[PBE0@PBE] SiGe2N4 in #11, (010)-oriented surface, 4.5 Å thick: calculated band gap = 2.40 eV
[B3LYP] Y2In2Sc4AlGa3N12 in #5: calculated band gap = 3.39 eV
[PW91] BaHg in Pm-3m, (110) surface, 8.7 Å film: calculated band gap = 0.00 eV [lab value: bulk BaHg (CsCl type, Pm-3m): band gap = 0 eV (a metal, no gap)]
[r2SCAN+D3(BJ)-ATM] AgAu3As4O12 in #5: calculated band gap = 1.93 eV
[HSE06@PBE] beta-quartz silica: calculated band gap = 7.45 eV [lab value: SiO2 (phase not stated): band gap = 9.0 eV (indirect)]
[PBE0@PBE] ordered In0.375Ga0.625Se in #8: calculated band gap = 1.76 eV
[PBE] Ag2In5 in C2/m, (100) surface, 5.0 Å film: calculated band gap = 0.00 eV
[MS2] SnGeCSi2 in #8: calculated band gap = 0.00 eV
[GW (G0W0 from PBEsol)] ordered Sn0.5Ge0.5O2 in #31: calculated band gap = 2.09 eV
[PBE] rocksalt indium phosphide, (110)-oriented surface, 5.9 Å thick: calculated band gap = 0.00 eV [lab value: bulk InP (zincblende, F-43m): band gap = 1.34 eV (298 K, direct)]
[PBE] ordered Si0.5Ge0.5 in #119: calculated band gap = 0.46 eV [lab value: Si0.5Ge0.5 (alloy, amorphous): optical gap = 1.43 eV (film, hydrogenated a-Si,Ge:H, about 50 at.% Ge, magnetron sputtered, Tauc plot)]
[PBEsol] ordered In0.4Ga0.6As in #5, (100)-oriented surface, 13.9 Å thick: calculated band gap = 0.83 eV [lab value: In0.4Ga0.6As (alloy, F-43m): band gap = 0.9 eV (polycrystal, direct, n-type, extrapolated to 0 K, optical absorption)]
[PBEsol] ScGe2NbTe8 in Cm: calculated band gap = 0.00 eV
[PBEsol] Sc2Sb2SeTe5 in #8: calculated band gap = 0.00 eV
[HSEsol] geikielite (magnesium titanate): calculated band gap = 5.26 eV [lab value: band gap = 3.7 eV (298 K)]
[PW91] GaP (gallium phosphide), (110) thin film, thickness ≈ 12 Å: calculated band gap = 1.20 eV